DFT results

According to r2SCAN with semicore states, an O atom (bonded to 1 In and 2 Ga at 1.82 to 2.21 Å) (the 3rd highest in coupling of 3 such) in amorphous In-Ga mixed oxide with a molar In-to-Ga ratio of 1:5 (no defects, quench #6) (remark: such values missed their lab check; a learned potential made the glass) has a NQCC C_Q for ¹⁷O of 4.29 MHz.